First-principles data

[HSE06 ΔSCF on r²SCAN+rVV10 geometries] bare alpha-Al₂O₃ (0001), surface O atom (bonded to 2 Al, and to Si of the adsorbate; 0.3 Å above the adsorbate-free surface's top heavy atom) beside intact adsorbed SiH3Cl, adsorbate coverage of 0.73 per nm² (remark: its lab check passed, but had no case like this; partly dissociated, with a bond stretched by over 18%; at best metastable, as a reacted form is lower; a bond of the surface opens): E_B(O 1s) (adsorbate-free surface E_vac = 0, calibrated to one experimental line) = 537.30 eV, XPS chemical shift of O 1s from the substrate component = 2.06 eV
[r²SCAN ΔSCF on r²SCAN+rVV10 geometries] α-cristobalite SiO2(101) with 4.9 single silanols per nm², O atom (in a molecule with no bond to the surface; bonded to C and Si; accepting an H bond from O; one of 3 alike) of intact adsorbed SiMe(OMe)3, coverage 0.61 per nm² (remark: its lab check passed, but had no case like this): E_B(O 1s) (adsorbate-free surface E_vac = 0, calibrated to one experimental line) = 538.65 eV, XPS chemical shift of O 1s from the substrate component = 0.68 eV, initial-state O 1s chemical shift referenced to the substrate signal = 0.61 eV, O 1s XPS shift due to final-state effects, measured from the substrate's own peak = 0.07 eV
[PBEsol ΔSCF on r²SCAN+rVV10 geometries] bare bixbyite In2O3(111), surface O atom (bonded to H and 3 In; 0.1 Å above the adsorbate-free surface's top heavy atom) beside reacted H2S (split into SH (on In) and H (on O)), coverage 0.56 per nm² (remark: its lab check passed, but had no case like this; other products may be lower): E_B(O 1s) (adsorbate-free surface E_vac = 0, calibrated to one experimental line) = 537.04 eV, XPS chemical shift of O 1s from the substrate component = 1.94 eV
[PBEsol ΔSCF on r²SCAN+rVV10 geometries] amorphous HfO2 with 6.7 OH per nm², surface O atom (bonded to H and Hf, and to In of the adsorbate; 2.1 Å below the adsorbate-free surface's top heavy atom; one of 2 alike) beside intact adsorbed InCl3, coverage 0.84 per nm² (remark: its lab check passed, but had no case like this; one small patch, and a learned potential made the glass): E_B(O 1s) (adsorbate-free surface E_vac = 0, calibrated to one experimental line) = 536.14 eV, XPS chemical shift of O 1s from the substrate component = 1.63 eV